Computed values

tetragonal BiMgTa in P4/nmm, no. 129 was studied in PET-OMat-S (machine-learned potential) (remark: doubtful: the cell is unstable against strain in DFT), where its bulk elastic modulus equals 72 GPa. Within PBEsol, monoclinic Al4O12ScY3 in Pm, no. 6 is found to have a bulk elastic modulus of 207 GPa. Within r2SCAN, orthorhombic Fe3O4 in Cmcm, no. 63 (P = 15 GPa) (remark: not the ground state) is found to have an electronic DOS in a window of about ±0.4 eV centered on the Fermi energy of 0.324 states/eV per atom, a near-EF spin polarization of -79.42 % and a maximum spin magnetic moment on a single atom of 4.035 μ_B. Experiment gives Fe3O4 (Fd-3m) at ambient pressure an ordered moment of 3.7 μB (powder, for Fe, 298 K, B (octahedral) site, room temperature uncertain). Within PET-OMat-S (machine-learned potential), Nb8Mn in I4/mmm (remark: without LO-TO splitting) is found to have a highest-frequency Γ mode without LO–TO splitting of 213 cm⁻¹. monoclinic O4Ru in C2/c, no. 15 (-1% isotropic strain within the (001) plane) was studied in HSE06+D3, where its computed direct band gap equals 3.916 eV, its E_strain equals 0.534 meV per atom and its average in-plane normal stress (+ tensile, − compressive) equals -0.237 GPa. Within PBEsol, trigonal Al3AsN2P2 in P3m1, no. 156 is found to have a V/N of 15.6 Å3/atom. Within v2-sregTM, orthorhombic Co5Ge6NiZr in Cmm2, no. 35 is found to have a magnetic moment of 0.04 μB/atom. Within HSE06, monoclinic F34Fe7Sn7 in C2/m, no. 12 (lattice fixed to that of Fe7Pb7F34) is found to have a nearest-neighbor distance averaged over all atoms of 1.996 angstrom and a mean distance between the Sn site and its first-shell neighbors of 2.568 angstrom. monoclinic Al5IrTi2 in C2/m, no. 12 was studied in HSE03, where its V/N equals 15.3 Å3/atom. Within r2SCAN-L, orthorhombic CuIrO4 in Cmmm, no. 65 (remark: doubtful: it includes the strain energy of another functional's geometry) is found to have a formation enthalpy of -0.74 eV per atom. Within PBEsol+SOC, rhombohedral GeMn3Ta2 in R-3m, no. 166 (ferromagnetic alignment) is found to have a magnetic moment of 0.48 μB/atom. Within PBEsol, tetragonal Ag4Ca5Pd in P4/mmm, no. 123 (under uniaxial strain of +0.5% in the [100] direction) is found to have an electronic DOS in a window of about ±0.2 eV centered on the Fermi energy of 0.593 states/eV per atom, an E_strain of 0.106 meV per atom and an applied uniaxial stress (σ > 0 for tension) of 0.191 GPa. tetragonal Au12InSn2 in I4/m, no. 87 was studied in r2SCAN (remark: doubtful), where its c-axis length equals 12.47 angstrom. Ti3VC2P2 in P-6m2 (P-6m2 order with 20% unlike pairs) was studied in PET-OMat-S (machine-learned potential), where its formation enthalpy equals -0.97 eV per atom. Cs2UBr6 in Fm-3m was studied in PBEsol, where its V/N equals 37.0 Å3/atom. Within r2SCAN, Ir3Fe3Cu2 in Cmmm is found to have a magnetic moment of 1.38 μB/atom. C11H13ClN2O in P-1 was studied in r2SCAN+D3(BJ) (remark: doubtful), where its directional harmonic mean hole mass ⟨1/mh*⟩⁻¹ equals 5.292 m_0. Within HSE12, cubic Ca2FeHfO6 in Fm-3m, no. 225 is found to have a computed bandgap of 0.00 eV. Within HSE06, BaLaSn2O6 in P4/mmm is found to have a computed bandgap of 0.00 eV. Within r2SCAN+rVV10, Ni5GaP in P4/mmm (+0.8% biaxial strain in the (100) plane) is found to have an electronic DOS in a window of about ±0.2 eV centered on the Fermi energy of 0.169 states/eV per atom, an E_strain of 1.404 meV per atom and an average in-plane normal stress (+ tensile, − compressive) of 2.450 GPa. rhombohedral AsInSZn in R3m, no. 160 was studied in B1WC, where its computed direct band gap equals 0.858 eV. Within GLLB-SC, monoclinic N in C2/m, no. 12 (P = 0.5 GPa) (remark: doubtful: the differences between the cells may be largely numerical noise or rounding) is found to have a directional harmonic mean hole mass ⟨1/mh*⟩⁻¹ of 6.319 m_0. rhombohedral AlBa4Zn2 in R-3m, no. 166 was studied in PBEsol, where its lowest zone-center optical phonon frequency (negative if imaginary) equals 42.36 cm⁻¹. Within PET-OMat-S (machine-learned potential), orthorhombic Ca2Co2CuO5 in Amm2, no. 38 (+2% isotropic strain within the (001) plane) is found to have an E_strain of 3.415 meV per atom and an average in-plane normal stress (+ tensile, − compressive) of 2.109 GPa.